{"formula": "BaCaCdPAs", "sg": "Cmc2₁", "xc": "HSEsol", "calculated smallest direct gap [eV]": 1.516}
{"formula": "Ga2AlN2P", "sg": "P63mc", "case": "C substituting for P, 1 in 6", "xc": "PET-OMat-S (machine-learned potential)", "substitution energy [eV]": 0.7}
{"formula": "Ti2CoIn", "sg": "C2/m", "case": "(100) surface, 12.3 Å film", "xc": "HSE06", "remark": "doubtful: it includes the strain energy of another functional's geometry", "surface energy [J/m2]": 1.7}
{"formula": "PtGaGe", "sg": "F-43m", "case": "(110) surface, 8.4 Å film", "xc": "r²SCAN", "surface energy [J/m2]": 1.1}
{"formula": "Ta4GaB", "sg": "P4/mcc", "case": "(110) surface, 8.5 Å film", "xc": "r²SCAN", "work function [eV]": 4.0}
{"formula": "ordered In₀.₂₅Ga₀.₇₅As₀.₂₅Sb₀.₇₅", "sg": "Pm", "case": "antimony-site phosphorus (site 2 of 3), 1 in 12", "xc": "HSE06", "substitution energy [eV]": -0.6}
{"formula": "Y₈SbTe₄Se₃", "sg": "R3̄m", "case": "tellurium-site phosphorus (site 1 of 2), 1 in 8", "xc": "PBEsol", "density of states within about 0.4 eV of the Fermi level [states/eV per atom]": 0.427}
{"formula": "ScNi₄Ga", "sg": "F4̄3m", "xc": "LDA+SOC", "density of states within about 0.4 eV of the Fermi level [states/eV per atom]": 0.758}
{"formula": "BAl₂InSb₂As₂", "sg": "P2", "xc": "HSE06", "calculated band gap [eV]": 0.3}
{"formula": "TaMoSe2Te2", "sg": "P3m1", "xc": "rVV10", "density of states within about 0.4 eV of the Fermi level [states/eV per atom]": 0.498, "spin polarisation near the Fermi level [%]": -1.39}
{"formula": "Cd₆HgS₅Se₂", "sg": "R3m", "case": "neutral missing cadmium atom (site 6 of 6), 42-atom cell", "xc": "r²SCAN", "mean outward shift of the defect site's first shell of neighbours [Å]": -0.056, "largest shift of a host atom [Å]": 0.164}
{"formula": "CdSnSe₂", "sg": "P1̄", "case": "neutral cadmium on the tin site (site 2 of 2), 24-atom cell", "xc": "r²SCAN", "mean outward shift of the defect site's first shell of neighbours [Å]": -0.075, "largest shift of a host atom [Å]": 0.115}
{"formula": "SnGe₅", "sg": "P2₁/m", "case": "(010) slab, 4.1 Å film, hydrogen-capped", "xc": "vdW-DF-cx", "ionization energy [eV]": 4.9}
{"formula": "CaV₂O₆", "sg": "C2/m", "case": "vanadium-site indium, 1 in 6", "xc": "LDA", "remark": "doubtful: it includes the strain energy of another functional's geometry", "substitution energy [eV]": 9.1}
{"formula": "ordered Sc₃Hf₀.₅Zr₀.₅O", "sg": "Cm", "xc": "r²SCAN", "energy of formation [eV/atom]": -1.3}
{"formula": "Ti₃HfCN₃", "sg": "Pm3̄m", "case": "neutral nitrogen on the carbon site, 32-atom cell", "xc": "PBEsol", "density of states within about 0.4 eV of the Fermi level [states/eV per atom]": 0.380}